DFT results

Within PBE, NiPd2PtSi4 (space group Pm, monoclinic) ((001) in-plane biaxial strain of -0.8%) is found to have a longest distance from Si to its first shell of neighbours of 2.862 Å and a strain normal to the (001) plane of 0.806 %.
FeCuAgO2 (space group Pnma, orthorhombic) was studied in PBE+U, where its volume equals 13 Å³/atom.
Si4GeSn3 (space group P2, monoclinic) was studied in WC, where its density of states within about 0.2 eV of the Fermi level equals 0.041 states/eV per atom.
Within r2SCAN, VFe3N (space group P4/mmm) (-1% biaxial strain in the (110) plane) (remark: doubtful) is found to have a density of states within about 0.2 eV of the Fermi level of 0.901 states/eV per atom, a spin polarisation near the Fermi level of -54.82 % and a largest spin moment on one atom of 2.751 μB.
A sheet of ZnGeCl6 (using the ZnGeBr6 cell parameters) was studied in PBEsol (remark: without LO-TO splitting), where its top optical phonon equals 325 cm-1.
Within PBEsol, Cd5Se4Te (space group I-4m2) is found to have an energy of formation of -0.5 eV/atom.
HgZn3S4 (space group Pm) (at 4.5 GPa) was studied in PBEsol (remark: doubtful), where its mean electronic relative permittivity equals 6.798 and its long-wavelength refractive index (mean over directions) equals 2.607.
AlGa3N4 (space group P-43m, cubic) was studied in vdW-DF (remark: without LO-TO splitting), where its top optical phonon equals 666 cm-1.